When a (100) superlattice of rutile TiO2 and SnO2 (5 and 1 cation planes in turn, stress-free) is calculated with PBEsol (remark: not checked against measurements; the rutile cell can't hold a distortion that may lower it), the energy relative to 0.833 rutile TiO2 + 0.167 rutile SnO2 is 38.2 meV per formula unit.